Q: What does HSE06 give for a Ti dopant on an In site (Ti_In) (site 2 of 2) in indium vanadate-I (1 in 4)?
A: The calculated widest gap near the Fermi level is 2.042 eV, the calculated gap between filled and empty levels is 2.042 eV, the net spin moment of the cell is 1 μB and the largest spin moment on one atom is 0.741 μB.

Task: estimate the r2SCAN result for the (010) surface of Al2PSb in Pmc21 (14.2 Å film).
Answer: electron affinity 4.02 eV

Q: What does HSE06 give for Cu2InAlTe4 in I-42m?
A: The volume is 29.0 Å³/atom.

Task: estimate the HISS result for the (101) surface of Sc5Au4In in P4/mmm (13.2 Å film) (remark: doubtful: it includes the strain energy of another functional's geometry).
Answer: surface energy 1.48 J/m2

Q: What does MACE-MPA-0+D3(BJ) (machine-learned potential) give for the (100) surface of SnAg2CaS4 in I-42m, No. 121 (15.3 Å film)?
A: The surface energy is 0.80 J/m2.

Task: estimate the HSE06+BSE result for MgGe2O5 in C2/c, No. 15.
Answer: refractive index at 589 nm with excitons 1.833

Q: What does PBEsol give for the (11-20) surface of CsRbY2Se4 in P-6m2 (6.3 Å film)?
A: The surface energy is 0.61 J/m2.

Task: estimate the HSE06 result for a neutral Se vacancy (site 2 of 4) in BaGe3Se4 in Pm (32-atom cell).
Answer: mean outward shift of the defect site's first shell of neighbours 0.707 Å and largest shift of a host atom 1.212 Å

Q: What does HSE06 give for a P dopant on a N site (P_N) (site 1 of 4) in Al2B5N7 in C2, No. 5 (14.3% P)?
A: The calculated widest gap near the Fermi level is 3.738 eV and the calculated gap between filled and empty levels is 3.738 eV.

Task: estimate the HSE06 result for the neutral S vacancy (V_S) (2-fold site) in PtGeS2Se in C2/m, No. 12 (30-atom cell).
Answer: calculated gap between filled and empty levels 0.896 eV

Task: estimate the LDA result for the neutral Sc vacancy (V_Sc) (next to 2 C, 2 N and 2 O) in Sc4CNO2 in I4/mmm, No. 139 (40-atom cell).
Answer: density of states within about 0.4 eV of the Fermi level 0.182 states/eV per atom

Q: What does PBEsol give for the neutral Y vacancy (V_Y) (12-fold site) in Y2Ge in P31m, No. 157 (27-atom cell, Y-rich)?
A: The formation energy is 1.61 eV.